Task: estimate the DFT (r2SCAN) result for Ti3In2S8 (space group C2/m).
Answer: log moment slope with log volume 0.51 and hydrostatic bulk modulus 68.3 GPa

Task: estimate the DFT (r2SCAN) result for AgPtLa2 (space group P21/m).
Answer: absorption of a small sphere in water (400 to 700 nm) 26 μm²/μm³ and absorption of a small sphere in water (700 to 1350 nm) 6.9 μm²/μm³

Task: estimate the DFT (r2SCAN) result for Sc10Ge6C (space group P-31m).
Answer: bulk modulus 92 GPa

Task: estimate the DFT (r2SCAN) result for Pd2BiBa3O9 (space group C2/c).
Answer: states at the Fermi level 0.28 per eV per atom

Task: estimate the DFT (r2SCAN) result for PtBaGe (space group P213).
Answer: interband ε2 (0.5 eV) 19, interband ε2 (0.75 eV) 20, interband ε2 (1 eV) 21, interband ε2 (1.25 eV) 22, interband ε2 (1.5 eV) 20 and interband ε2 (2 eV) 13

Q: What does r2SCAN+SOC give for Ca[B(OH)4]2 (space group P-1)?
A: The valence spin splitting is 0.00 meV, the valence spin splitting coefficient α is 0.00 eV Å, the conduction spin splitting is 0.00 meV and the conduction spin splitting coefficient α is 0.00 eV Å.

Task: estimate the DFT (r2SCAN) result for Ba7Au2N2 (space group C2/m).
Answer: formation energy -0.53 eV per atom

Q: What does DFT (r2SCAN) give for Hf4GePN2 (space group P-6m2)?
A: The unscreened plasma energy of free electrons is 4.64 eV, the least unscreened plasma energy over polarisations is 3.16 eV, the lowest plasmon is 19.72 eV, the plasmonic quality −ε1/ε2 at 633 nm is 0.04, the sunlight absorbed by an opaque piece is 40 % and the daylight through a 10 nm film is 22 %.